Simulation summary

Formula & Symmetry & System & Functional & Remark & Result \\
\hline
tin interstitial in amorphous W$_{64}$B$_{20}$N$_{16}$ & - & initial guess: largest voids, structure relaxed, mean across sites & DFT-r2SCAN & a learned potential made the glass & Bader charge of Sn at the saddle point of the lowest-barrier hop -0.04 e; Bader volume of Sn at the saddle point of the lowest-barrier hop 19.3 Å^3; local magnetic moment of Sn at the transition state of the lowest-barrier jump 0 Bohr magnetons; nearest-neighbour distance of Sn at the saddle point of the lowest-barrier hop 2.53 Å \\
WC & P-6m2 & Sn on C's site & DFT-r2SCAN & - & partial charge on tin from Bader analysis -0.05 e; Sn site moment, m(Sn) 0 Bohr magnetons; V$_{rel}$ 18.6 Å^3; minimum Sn-W distance 2.42 Å; minimum Sn-C distance 2.86 Å \\
adsorbate-free cubic-phase TaN(100) with structural distortion & - & Sn atom (in ClSn; bonded to Cl, and to Ta of the surface) of reacted SnCl4 (split into Cl2Sn (on Ta) and 2 × Cl (on Ta)), surface coverage 0.65 nm⁻² & r2SCAN on r2SCAN+rVV10 geometries & the thin slab distorts; the surface is metastable, as it has a lower form; other products may be lower & Bader atomic charge q(Sn) in the electronic ground state 0.64 e; Bader atomic charge q(Sn) in the core-hole final state, hole charge counted 0.57 e; ΔN$_{Bader}$ of the adsorbate (core-hole state minus ground state, overestimates charge transfer) 0.97 \\
tin interstitial in amorphous HfO$_{2}$ & - & charge +2 e, most stable site in each amorphous cell, cell-averaged & DFT-r2SCAN & a learned potential made the glass & Bader partial charge of tin 1.42 e; N↑ − N↓ 0.0 Bohr magnetons \\
substitutional Sn on the Ru site in amorphous Ru$_{70}$Ta$_{30}$ & - & averaged over sites & DFT-r2SCAN & a learned potential made the glass & Bader partial charge of tin 0.23 e; QTAIM atomic volume of Sn 16.5 Å^3; magnetic moment of the tin atom, m(Sn) 0 Bohr magnetons; nearest-neighbor distance of Sn 2.62 Å \\